Computed values

Crystal & Symmetry & System & Method & Remark & Result \\
\hline
hexagonal Co & P6$_3$/mmc & freestanding (0001) thin film (t = 0.4 nm), 2 atomic layers & PBEsol & - & largest atomic moment, m$_{max}$ 1.68 Bohr magnetons; Σμ_i over all atoms in the 2-atom cell 3.36 Bohr magnetons \\
cubic CoSi & P2$_1$3 & freestanding (111) thin film (t = 0.51 nm), 8 atomic layers, unlike faces with the top one Co-terminated and cut 0.71 Å above the next Si layer & r2SCAN & a lower magnetic state may have been missed; magnetic here, unlike the bulk, perhaps spuriously; functionals differ widely on its moments & largest atomic moment, m$_{max}$ 1.13 Bohr magnetons; minimum atomic magnetic moment m$_{min}$ (negative when opposite to the largest moment) -0.59 Bohr magnetons; Σμ_i over all atoms in the 16-atom cell 6.24 Bohr magnetons \\